Computed values

## diamond cubic Si (Fd-3m, No. 227), C–C defect pair (C_i–C_Si), charge -1, spin 1/2, about C2v symmetry, nucleus: Si with 4 Si at 2.34 to 2.35 Å, 4.43 Å from the atom with the most spin, mean of 4 alike
PBEsol on HSE06 geometries results
Voronoi spin population of the atom: 0.015 electrons